DFT results

formula; space group; functional; volume [Å³ per atom]
TlCuF₅; C2/c; r2SCAN+U; 14